1. TiSi2 in Fddd, randomly placed Co atoms on Ti sites, 2.9 per 100 lattice sites, or 9% of the Ti sites: GGA-PBEsol shortest Co–Co distance 3.33 Å, shortest Co–Ti distance 3.09 Å, shortest Co–Si distance 2.37 Å, shortest Ti–Ti distance 3.08 Å, shortest Ti–Si distance 2.48 Å, shortest Si–Si distance 2.45 Å